First-principles data

Compound  System  Functional  Remark  Result
O vacancy with added H and F near the interface of amorphous Al<sub>2</sub>O<sub>3</sub> on amorphous InGaZnO<sub>4</sub>  0.7 Å deep in a-InGaZnO<sub>4</sub>, measured from interface 2  HSE06  one site in one model; this method missed its lab check  a<sub>iso</sub> (17O, atom with the most spin, q = +1) -61.6 MHz
O interstitial near the amorphous Al<sub>2</sub>O<sub>3</sub>/amorphous InGa<sub>3</sub>Zn<sub>2</sub>O<sub>8</sub> interface  1.2 Å into the amorphous Al2O3 from interface 2, bonded to 1 Ga + 1 O + 1 Zn at charge +2, bonded to 2 Al + 1 Zn at charge -2  HSE06  one site in one model; its depth differs with its charge; this method missed its lab check  a<sub>iso</sub> (17O, atom with the most spin, q = +1) -52.2 MHz
Ga vacancy with added 2 H near the interface of amorphous SiO2 on amorphous InGaZnO4 (model 2)  2.4 Å deep in a-InGaZnO<sub>4</sub>, measured from interface 1  HSE06  one site in one model; the defect moves or rebonds away from this site; this method missed its lab check  a<sub>iso</sub> (17O, atom with the most spin, q = +2) -51.4 MHz
O interstitial near the amorphous HfO<sub>2</sub>/amorphous SiO<sub>2</sub> interface  1.8 Å into the amorphous HfO2 from interface 2, bonded to 4 Hf at charge +2, bonded to 2 Hf + 1 Si at charge -2  HSE06  one site in one model; the defect moves or rebonds away from this site; this method missed its lab check  a<sub>iso</sub> (17O, atom with the most spin, q = -1) -64.4 MHz